chalcopyrite MgSiAs₂ (No. 122), pressure: 1 GPa | r2SCAN meta-GGA | εs: 10.7